Simulation summary

Formula & Space group & Case & Method & Result \\
\hline
ordered Ta0.5Nb0.5As0.375P0.625 & #6 & -0.8% uniaxial strain along [100] & DFT-PBE & mean density of states in a window of roughly ±0.4 eV centred on EF 0.234 states/eV per atom; E_strained − E_unstrained 0.844 meV/atom; σ_uniaxial (tensile > 0) -1.866 GPa \\
NbSeTe & #156 & - & PBE+D3(BJ) & mean density of states in a window of roughly ±0.4 eV centred on EF 0.750 states/eV per atom \\